Simulation summary

1. VPd3Au12 intermetallic (P4/mmm, #123), Cu_Pd center (site 2 of 2), 1 in 6: r²SCAN lattice constant a 4.043 angstrom, lattice parameter c 16.43 angstrom, mean distance between the dopant and its 12 nearest neighbours 2.857 angstrom, volume change per atom -0.436 %